According to DD-RSH-CAM, Cl_i in sphalerite SeZn (remark: a lower state may be missing; this method missed its lab check) has a transition level ε(+/-) measured from the VBM of 1.59 eV and a transition level ε(+/-) measured down from the CBM of 1.49 eV.

According to r2SCAN, a Zn atom (bonded to 4 O; 2.75 Å from the defect) at interstitial H (charge +1; as a hydroxyl; nearest metals Ga at 2.5 Å, Zn at 2.7 Å, Zn at 2.7 Å, In at 2.8 Å and Zn at 2.8 Å) in amorphous phase of InGaZnO4 (3 K/ps quench) (remark: such values missed their lab check; a learned potential made the glass) has a nuclear quadrupole coupling constant C_Q of ⁶⁷Zn of -18.5 MHz and a quadrupolar asymmetry parameter η_Q of 0.52.

According to r²SCAN+rVV10, one Cl2 molecule in hydrogenated amorphous carbon with 36 atomic percent hydrogen (simulated as C96H54) (at rest in the deepest energy well of a single cell, centered 2.29 Å from the closest atom of the undisturbed matrix, with a closest contact of 2.06 Å between Cl and H) (remark: the glass is a bond-switching model; for the intact gas, which may also react with the glass) has a highest harmonic frequency of the guest (host atoms fixed) of 380 cm-1, a 2nd highest harmonic frequency of the guest (host atoms fixed) of 260 cm-1, a 3rd highest guest harmonic frequency in the frozen-host approximation of 210 cm-1, a 4th highest harmonic vibrational wavenumber of the guest in the rigid glass of 170 cm-1, a 5th highest harmonic vibrational wavenumber of the guest in the rigid glass of 150 cm-1 and a 6th highest harmonic vibrational wavenumber of the guest in the rigid glass of 130 cm-1.

According to rev-vdW-DF2 on r²SCAN+rVV10 geometries, one Ar atom in amorphous Al2SiO5 (remark: not checked against measurements; a learned potential made the glass) has a median E_a for permeation (highest transition state on the easiest route through the glass vs. the free gas, n = 5 cells) of 3.11 eV.

According to rev-vdW-DF2//r²SCAN+rVV10, butanethiol adsorbed on bare Ru(0001) (1.01 nm² cell) (remark: this method missed its lab check on desorption) has an energy of molecular adsorption, with negative values meaning bound of -1.77 eV.

At the HSE06-D3(BJ)//r²SCAN+rVV10 level, the reaction OctPO3H2 → C8H18O3P* + H* (by O-H scission, opening one of the surface's Si-O bonds; OctPO3H2 = octylphosphonic acid) on methylated amorphous SiO2 as a model for SiOCH, with 2.8 Si–CH3 nm⁻² and 1.4 OH nm⁻² (2.90 nm² supercell) (remark: r2SCAN+rVV10 missed its lab check on barriers; one patch of a glass that a learned potential made; the slab may have a lower form) shows an activation energy from the adsorbed state of 1.54 eV and a ΔE_TS (vs. separated reactants) of -0.07 eV.

At the ωB97M-V//ωB97X-D3(BJ) level, the gas-phase dissociative electron attachment e⁻ + Ir(allyl)(CO) → Ir(CO) + allyl⁻ (remark: not checked against measurements) shows a 0 K thermochemical threshold energy of 2.39 eV.

According to ωB97M-V/SMD//B3LYP-D4, the Si–N bond-breaking reaction between H3PO4 and Si(NH2)3-NHSi(OH)3 (silicon nitride in the cluster approximation) under aqueous conditions (associative pathway, 3 additional explicit waters, etchant concentration 1 mol/L) (remark: this method missed its lab check) has an electronic energy ΔE of the third reaction intermediate (adduct) measured from the separated reactants of -146.6 kJ/mol, an E_elec rel. to isolated reactants (TS4, Si-N breaking) of -111.4 kJ/mol and an E_el(product complex) − E_el(separated reactants) of -129.8 kJ/mol.

At the harmonic transition-state theory on RPBE//rev-vdW-DF2 level, the formation of OH* and adsorbed atomic carbon from COH* on Ru/Si-terminated RuSi(110) (structure type CsCl) (remark: the surface itself rearranges) shows a log10 k_fwd (s⁻¹) at 200 °C of 0.9, a log10 k_fwd (s⁻¹) at 300 °C of 3.0 and a log10 k_fwd (s⁻¹) at 400 °C of 4.4.

According to PBEsol, B2 CdSr (r2SCAN-optimized geometry) has a ρ₀ × λ, isotropic constant electron mean free path of 15.0 ×10⁻¹⁶ Ω m².

At the r²SCAN+rVV10 level, a theta-Al2O3 (001) slab model (space group C2/m, 6 cation layers, no substrate) (indices based on a 11.8 × 2.9 × 5.6 Å unit cell, 2×1 supercell, coverage of 2 H2O per 34 Å² on each side) (remark: not checked against measurements) shows an average metal–OH bond length of surface μ_2-OH of 1.84 Å and an average Bader charge of surface OH bonded to 2 cations of -0.84 e.

According to r²SCAN+rVV10, the reaction SiF4(g) → SiF3* + F* (dissociative adsorption) at the two atoms of one dimer (bare Si and bare Si) on otherwise chlorine-covered, 2×1-reconstructed (001) surface of silicon (2.36 nm² supercell) (remark: not checked against measurements) has an energy of adsorption of the unreacted species (exothermic taken as negative) of -0.33 eV and a ΔE from reactants at infinite separation to product of -1.82 eV.

According to DD-PBE0 on HSE06 geometries, the B_C-V_C complex in C (space group Fd-3m, no. 227) (charge -1, spin 1, about C3v symmetry, nucleus: C with 3 C at 1.50 to 1.51 Å, with the most spin, mean of 3 alike) has an A_iso(¹³C) of 126 MHz, an anisotropic ¹³C HFC A_aniso (A∥ = A_iso + 2A_aniso) of 28.4 MHz and a net unpaired spin inside the atomic Voronoi polyhedron of 0.532 electrons.

According to HSE06, O vacancy with added F near the amorphous HfO2/amorphous In3GaZn2O8 interface (in the amorphous In3GaZn2O8, 0.5 Å away from interface 1) (remark: one site in one model; a lower structure may be missing; not checked against measurements) has a detachment energy of fluorine as a free atom when the Fermi level lies at the valence band edge of amorphous In3GaZn2O8 of 3.79 eV and a F binding energy with E_F at midgap of a-In3GaZn2O8 (free-atom reference, positive = bound) of 4.92 eV.

According to HSE06, Al_Zn with added H near the a-Al2O3/a-InGaZn4O7 interface (in the amorphous InGaZn4O7, 0.1 Å away from interface 1) (remark: one site in one model; the passivant doesn't stay bonded at the defect; this method missed its lab check) has an isotropic 1H hyperfine splitting constant of the atom bearing the most spin density, in the +1 charge state of 1113.8 MHz.

According to PBEsol + non-self-consistent spin-orbit coupling on rescaled r²SCAN geometries, a freestanding [111]-oriented nanowire, 0.47 nm in diameter, of Mo (space group Im-3m, no. 229) (longitudinal transport at 300 K, 3 atoms per period) (remark: not checked against measurements; the relaxation wasn't fully converged; functionals differ widely on its moments) has a ballistic conductance at E − E_F = -0.2 eV of 6.13 G₀, a ballistic conductance at E − E_F = -0.1 eV of 6.47 G₀, a ballistic conductance at E − E_F = +0.1 eV of 6.84 G₀ and a ballistic conductance at E − E_F = +0.2 eV of 6.39 G₀.

At the DD-r²SCAN level, Co on Hf's site in HfZrO4 (space group Pc) (an ordered alloy, in its lowest form at each charge) (remark: the supercell may bias an open shell's anisotropy; not checked against measurements) shows a dΔE_f/dε for (001) in-plane biaxial strain (positive in tension), q = -3, ε_F = 0 at the VBM of -51 meV/% and a linear coefficient of E_f(ε) for uniaxial stress in the [100] direction, ε > 0 in tension, charge state -3, ε_F at the VBM of 38 meV/%.

At the HSE06 on r²SCAN geometries level, an O atom (bonded to 1 In and 3 Zn; to 1 In, 1 Ga and 2 Zn without the defect; 3.02 Å from the defect) at an O vacancy holding one H (charge +1; as H on metal; the missing O was bonded to 1 In, 1 Ga and 1 Zn; nearest metals Zn at 1.7 Å, In at 2.1 Å, Ga at 2.5 Å, Ga at 3.0 Å and Zn at 3.6 Å) in In-Ga-Zn oxide (amorphous, 2:1:1 metal atomic ratio) (remark: such values missed their lab check; a learned potential made the glass; includes a lasting rearrangement of the glass) shows a ¹⁷O C_Q of 3.67 MHz.

According to r2SCAN, wurtzite AlN with 33.3% Dy on the cation sublattice (fully relaxed, single Al32Dy16N48 SQS) (remark: the same calculation in r2SCAN+rVV10 missed its lab check) has an electronic dielectric constant in the basal plane of 5.24 and an electronic contribution-only relative permittivity ε_∞,33, 3 ∥ c of 5.32.

According to rev-vdW-DF2, Ga in place of one Si atom 1.9 Å below the Si-terminated PtSi(011) surface (axes b < a < c) has a Ga height above the topmost atoms of the clean surface of -1.93 Å, a deviation of the gallium atom from the regular lattice position of 0.08 Å, a closest gallium–platinum contact distance of 2.52 Å, a closest gallium–silicon contact distance of 2.76 Å, a Bader net atomic charge Q(Ga) of 0.67 e and a maximum host-atom displacement of 0.14 Å.

According to ωB97M-V//ωB97X-D3(BJ), the gas-phase dissociative electron attachment e⁻ + SiCl3(dmae) → SiCl2(dmae) + Cl⁻ (dmae: 2-dimethylaminoethoxo) (remark: not checked against measurements) has a 0 K thermochemical threshold energy of 1.02 eV.

At the PBEsol ΔSCF on HSE06 geometries level, an O atom (bonded to 4 In at 2.19 to 2.26 Å; 5.6 Å into the amorphous In2O3 from the interface) in a stack of amorphous HfO2 on an amorphous In2O3 substrate (remark: atoms' shifts narrowly missed their lab check; one small model of the interface) shows an oxygen 1s binding energy minus its average over the interior of the amorphous In2O3 layer of -0.39 eV, an initial-state component of the oxygen 1s chemical shift from the mean peak position inside the amorphous In2O3 of -0.31 eV and a total minus initial-state O 1s core-level shift (both relative to the mean line inside the amorphous In2O3) of -0.08 eV.

According to a collision-limit estimate on r²SCAN-D4//PBE0-D3(BJ), the gas-phase reaction [Ti(NHMe)4]2 → 2 Ti(NHMe)4 (remark: not checked against measurements) has a maximum possible log10 k∞ at 200 °C, k∞ in s⁻¹ of 12.1.

At the TASK on r²SCAN geometries level, Si3Ge (P-4m2) with Al on 3.12% of the Ge sites (3.8×10²⁰ cm⁻³) (ordered alloy, periodic array of neutral dopants, at the undoped r2SCAN lattice, no spin-orbit coupling) (remark: the same calculation in HSE06 missed its lab check) shows an optical effective mass of holes m*_opt of 0.304 m0 and a bare free-carrier plasmon energy of 1.31 eV.

According to ωB97M-V//r²SCAN+rVV10, H2 adsorbed on a full inhibitor layer of aniline (bound by aniline + OH* → C6H6N* + H2O; 4.2 per nm²) on a-HfO2 with a surface OH coverage of 6.7 per nm² (1.19 nm² supercell) (remark: r2SCAN+rVV10 missed its lab check on layers' densities and losses; one patch of a glass that a learned potential made) has an energy of molecular adsorption, with negative values meaning bound of -0.12 eV.

At the ωB97X-D3(BJ) level, gaseous SnCl2(thf) (name: dichloro(tetrahydrofuran)tin) shows a zero point energy (ZPE) of 3.326 eV.

At the DD-RSH-CAM level, Ge_Zr in monoclinic O2Zr (space group P2_1/c, no. 14) shows a transition level ε(0/2-) measured from the VBM of 4.49 eV and a transition level ε(0/2-) measured down from the CBM of 1.80 eV.

At the HSE06 level, the O_C-V_Si complex in 4H-CSi (4H polytype, charge -1, spin 1/2, on the hexagonal site of C and the quasi-cubic site of Si, about C1 symmetry, nucleus: C with 3 Si at 1.78 to 1.79 Å, 3.37 Å from the atom with the most spin) shows a smallest-magnitude principal value of the ¹³C hyperfine tensor of 12.4 MHz, an intermediate-magnitude principal value of the ¹³C hyperfine tensor of 12.5 MHz, a largest-magnitude principal value of the ¹³C hyperfine tensor of 31.0 MHz and a core spin-polarisation contribution to the ¹³C Fermi contact term of -6.67 MHz.

According to r2SCAN, an O atom (bonded to 2 In and 1 Ga; 2.61 Å from the defect) at interstitial H (charge -1; as H on metal; nearest metals Ga at 1.6 Å, Zn at 1.7 Å, Ga at 2.5 Å, Ga at 3.0 Å and In at 3.0 Å) in In-Ga-Zn oxide (amorphous, 2:3:1 metal atomic ratio) (remark: not checked against measurements; a learned potential made the glass; usually not the lowest form at this charge; includes a lasting rearrangement of the glass; without the cell's charged background, about 0.2 eV higher per unit of positive charge; with the core hole its sign may differ) has an initial-state chemical shift of the O 1s binding energy from its mean in the defect-free film of -0.42 eV and an initial-state O 1s core-level binding energy shift relative to the same atom in the defect-free structure of 0.25 eV.

At the harmonic transition-state theory on rev-vdW-DF2 level, the elementary step Mo(HCl)NCl2* → MoNCl2* + HCl* on the Mo/N termination of β-Mo2N(001) (remark: this method missed its lab check on barriers; a bond is so stretched that an adsorbate may be little more than its pieces) shows a log10 k_fwd (s⁻¹) at 200 °C of 11.6, a log10 k_fwd (s⁻¹) at 300 °C of 11.8 and a log10 k_fwd (s⁻¹) at 400 °C of 11.9.

According to ωB97M-V//ωB97X-D3(BJ), the gas-phase dissociative ionization e⁻ + SiH2ClI → SiH2Cl + I⁺ + 2 e⁻ (remark: not checked against measurements) has a 0 K thermochemical threshold energy of 13.46 eV.

At the rev-vdW-DF2 level, Al(CH3CH(CH2)CH3)3 adsorbed on the Al-terminated Al3Ta(110) surface (remark: this method missed its lab check on binding energies; some starts fell apart, so it may be short-lived) shows a G_ads (harmonic), 10 Pa, 200 °C of 0.30 eV, a G_ads (harmonic), 10 Pa, 300 °C of 0.60 eV and a G_ads (harmonic), 10 Pa, 400 °C of 0.90 eV.